We ran WC on TiTa2C3 (P-3m1, #164) (-3.6% uniaxial strain parallel to [0001]) and found that its N(E) within ~0.2 eV of E_F is 0.316 states/eV per atom.
We ran DFT (LDA) on GeBi2SeTe3 (Imm2, #44) and found that its cell volume per atom is 31.4 A^3/atom.
In experiments on TiO2 (anatase, I41/amd), the hole mass is 0.8 m_e. When TiO2 (P3221, #154) is calculated with DFT (LDA), the directionally averaged hole effective mass (harmonic mean) is 1.950 m_0.
We ran DFT (PBE) on Co3Ir (Cmc21, #36) (+0.8% isotropic strain within the (001) plane) and found that its N(E) within ~0.2 eV of E_F is 1.118 states/eV per atom, its spin polarization around the Fermi energy is -24.78 %, its largest atomic spin magnetic moment is 1.760 μ_B, its ΔE vs. the undeformed cell is 1.771 meV atom⁻¹ and its average in-plane stress (tensile positive) is 3.366 GPa.
When TiOCl (Pmmn, #59) (-3% isotropic strain within the (001) plane) is calculated with DFT (LDA) (remark: doubtful), the ΔE vs. the undeformed cell is 20.24 meV atom⁻¹.
When TaO2 (I41/a) is calculated with DFT (PBE), the cell volume per atom is 11.9 A^3/atom.
We ran RPBE on Al2CuSiO6 (P-6m2, #187) (under 3 GPa pressure) and found that its N(E) within ~0.2 eV of E_F is 0.146 states/eV per atom.
In the lab, CdO (Fm-3m) shows a Debye temperature of 450 K. When CdO (Fm-3m) is calculated with PET-OMat-S (machine-learned potential), the longitudinal wave velocity of the polycrystalline aggregate is 4.793 km/s, the shear sound speed (polycrystalline) is 2.330 km/s and the Debye temperature from elastic wave velocities is 325.8 K.